Calculated properties

W interstitial within a freestanding 2H-WSe₂ monolayer by hybrid DFT (HSE06) (remark: the same atoms are lower as another defect; not checked against measurements) => formation energy of the neutral defect relative to bulk bcc W 5.69 eV, ΔE_f, neutral charge state, W-rich conditions 5.69 eV, ΔE_f, neutral charge state, Se-rich conditions 7.64 eV